Simulation summary

With transition-state theory with Eckart tunneling on r2SCAN-D4//ωB97X-D3(BJ), we obtain for the gas-phase reaction SiFI₃ + HI → SiI₄ + HF (remark: the same calculation in ωB97M-V missed its lab check on rates) a common logarithm of the high-pressure limiting rate coefficient in cm³ molecule⁻¹ s⁻¹ at 100 °C of -38.7, a common logarithm of the high-pressure limiting rate coefficient in cm³ molecule⁻¹ s⁻¹ at 200 °C of -33.3, a common logarithm of the high-pressure limiting rate coefficient in cm³ molecule⁻¹ s⁻¹ at 300 °C of -29.8 and a common logarithm of the high-pressure limiting rate coefficient in cm³ molecule⁻¹ s⁻¹ at 400 °C of -27.3. With binary-encounter-Bethe (BEB) theory on Hartree-Fock orbitals with an ωB97M-V threshold, we obtain for gaseous Fe(dmbd)(CO)2 (name: dicarbonyl(2,3-dimethylbutadiene)iron) (remark: not checked against measurements; a ground state's spin is unsure) a total electron-impact ionization cross section at 8 eV of 0.151 Å², a total electron-impact ionization cross section at 10 eV of 0.879 Å², a total electron-impact ionization cross section at 12 eV of 1.62 Å² and a total electron-impact ionization cross section at 15 eV of 2.93 Å². With rev-vdW-DF2//r2SCAN+rVV10, we obtain for the etch step *Zn + *SH + HCl(g) → *Zn-Cl + H2S(g) (HCl turning SH into H2S; once the site has reacted with 1 HCl) on bare cubic zinc-blende ZnS(110) (1.22 nm² surface cell) (remark: not checked against measurements; a barrierless path may exist) an intrinsic barrier from the adsorbed state of 0.77 eV and an E<sub>TS</sub> − E<sub>separated</sub> reactants of 0.17 eV. Calculations on Ti-site vanadium in anatase titanium dioxide (charge -1, spin 1, about C2v symmetry, nucleus: O with 1 V at 1.93 Å and 2 Ti at 1.94 to 1.95 Å, 1.93 Å from the atom with the most spin) with r2SCAN on HSE06 geometries (remark: in a test radical the isotropic part was over 25% off the all-electron value) yield a ¹⁷O Fermi contact term of 2.21 MHz and an A<sub>dip</sub>(¹⁷O) (A∥ = A<sub>iso</sub> + 2A_dip) of -2.11 MHz. Calculations on the reaction Hf* + 4 F* + 4 iPrOH(g) → Hf vacancy + Hf(OiPr)4(g) + 4 HF(g) at a top Hf atom (originally bonded to 6 F) on HfF<sub>4</sub> (100) surface (1.52 nm² surface cell) with rev-vdW-DF2//r2SCAN+rVV10 (remark: r2SCAN+rVV10 missed its lab check on which materials etch) yield a total reaction energy per atom removed of 4.36 eV. Calculations on an ordered monolayer of the carboxylic acid C13H26O2 (R-COOH → RCOO* + H*, R = dodecyl, H* on a surface anion) on pristine (110) face of RuO<sub>2</sub> (5.1 molecules/nm², 2 per cell) with rev-vdW-DF2 (remark: r2SCAN+rVV10's magnetism here may be an artefact; not every molecule is bonded to the surface; protons moved, so the layer isn't quite the equation's product; without spin, though the layer may be magnetic) yield a number of gauche defects in the chains of 0 per cell, an average number of bonds anchoring the adsorbate to the surface of 1 per molecule and a bond length ⟨r(O_mol–Ru_surf)⟩ of 2.08 Å. With r2SCAN+rVV10, we obtain for Pca2₁ HfO<sub>2</sub> with 6.25% Sc on cation sites, compensated by vacancies on 1.56% of O sites (coherent with the (001) plane of the polar phase at -1% biaxial strain, in its own most stable orientation, one SQS supercell (Hf<sub>30</sub>Sc<sub>2</sub>O<sub>63</sub>)) (remark: not checked against measurements) a total energy difference with respect to the Pca2_1 ferroelectric film of 0.0 meV per formula unit. Calculations on a free-standing (001) film of 6 cation layers cut from monoclinic (P21/c) Hf0.5Zr0.5O2 (Hf and Zr in alternate planes, 2×1 cell, bare, doped with 1 Mg for Hf and 1 O vacancy per 53 Å² cell, dopants in the second cation layer at the face with the lower vacuum level before doping) with r2SCAN+rVV10 (remark: not checked against measurements) yield a Mg substitution energy, rocksalt MgO consumed and monoclinic HfO<sub>2</sub> produced of 0.963 eV per Mg and a vacuum-level step of the doped film minus that of the undoped film (each as the originally higher-level face minus the other) of -0.48 eV. With DD-PBE0 on HSE06 geometries, we obtain for Mo<sub>Ti</sub> in antiferrodistortive strontium titanate (charge +1, spin 1/2, about C1 symmetry, nucleus: Mo with 6 O at 1.86 to 2.02 Å, part of the defect and with the most spin) (remark: not checked against measurements; some of the distortion may be the host's own) a quadrupole coupling constant e²qQ/h of ⁹⁵Mo of -0.31 MHz. With optB88-vdW//rev-vdW-DF2, we obtain for atomic H adsorbed on Al-terminated RuAl(100) precovered with 1.9 chd per nm² (1.61 nm² cell, chd: 1,3-cyclohexadiene) (remark: the same calculation in rev-vdW-DF2 missed its lab check on clean surfaces; the program warned about an electronic state) a formation energy relative to H<sub>2</sub>(g) of -0.19 eV. With r2SCAN, we obtain for an In atom (neighbours O at 2.11, 2.15, 2.16, 2.19, 2.27 and 2.35 Å; nearest metal In at 3.14 Å; 4.57 Å from the defect) at an O vacancy holding one H (charge 0; as H on metal; the missing O was bonded to 2 In and 2 Zn; nearest metals Zn at 1.8 Å, Zn at 2.0 Å, Ga at 3.3 Å, In at 3.3 Å and In at 3.4 Å) in underdense amorphous InGaZnO<sub>4</sub> of density 5.24 g/cm³ (remark: not checked against measurements; a learned potential made the glass; it may ionize in a larger cell; this method's Ga and In couplings were 30 to 70% too small in two measured radicals; the isotropic part lacks core polarization; this form is never the stable one in HSE06) an A<sub>iso</sub>(¹¹⁵In) of 141 MHz, a principal hyperfine parameter A<sub>ii</sub> of ¹¹⁵In (smallest in magnitude) of 139 MHz, a middle eigenvalue of the In-115 hyperfine matrix (ordered by magnitude) of 140 MHz and a ¹¹⁵In hyperfine coupling tensor principal component (largest in magnitude) of 143 MHz. With harmonic transition-state theory on r2SCAN+rVV10//rev-vdW-DF2, we obtain for HCHO* → CH<sub>2</sub>* + O* on Ru(0001) precovered with 1.3 dmbd nm⁻² (1.59 nm² cell, dmbd: 2,3-dimethylbutadiene) (remark: the same calculation in rev-vdW-DF2 missed its lab check on clean surfaces' barriers) a log10 of the forward rate constant in s⁻¹ at 200 °C of 3.2, a log10 of the forward rate constant in s⁻¹ at 300 °C of 5.0, a log10 of the forward rate constant in s⁻¹ at 400 °C of 6.3 and a log₁₀(k_−1/s⁻¹), reverse step, per site with θ = 1 for each reacting adsorbate, T = 300 °C of -6.7. With HSE06-D3(BJ)//r2SCAN+rVV10, we obtain for the reaction Sn(OCH3)2* + 2 F* → Sn vacancy + SnF2(OCH3)2(g) at a top Sn atom (originally bonded to 6 F) on SnF<sub>4</sub> (001) surface (1.65 nm² surface cell) (remark: not checked against measurements) an energy required for desorption of the etch product of 4.26 eV. With r2SCAN ΔSCF on r2SCAN+rVV10 geometries, we obtain for a surface Cl atom (bonded to Si, and to Hf of the adsorbate; 0.9 Å below the adsorbate-free surface's top heavy atom) beside intact adsorbed Hf(NMe2)4 on Si<sub>0.5</sub>Ge<sub>0.5</sub>(100)(2×1) surface with one chlorine atom bonded to each end of every dimer (adsorbed at an areal density of 0.82/nm²) (remark: its lab check passed, but had no case like this; one random arrangement of the alloy; at best metastable, as a reacted form is lower) a Cl 2p3/2 BE (vs. E<sub>vac</sub> of the adsorbate-free surface, one-point calibration to experiment) of 204.33 eV. Calculations on Si–O bond breaking by H2O in the presence of assisting H<sub>3</sub>PO<sub>4</sub> in aqueous solution for Si(C<sub>6</sub>H<sub>5</sub>)(OH)<sub>2</sub>–OSiH<sub>3</sub>, a cluster model of a low-k film or silane monolayer (3 additional explicit water molecules, 1 M etchant, associative pathway, not the lowest path found) with PBE0-D3(BJ)/SMD//B3LYP-D4 (remark: this method missed its lab check) yield a Gibbs free energy barrier at 25 °C (largest rise from the reactants or any preceding minimum) of 79.1 kJ/mol. With rev-vdW-DF2, we obtain for the reaction HfH(cyclo[CCHCHCHCH])Cp(NH)* → HfH(cyclo[CCHCHCHCH])(NH)* + (Cp)* on Hf/N-terminated HfN(100) (remark: this method missed its lab check; the saddle has no imaginary mode on a rigid slab; the barrier may be too low, as DFT didn't follow the whole path) an activation energy (E<sub>a</sub>) relative to the adsorbed reactant state of 0.88 eV.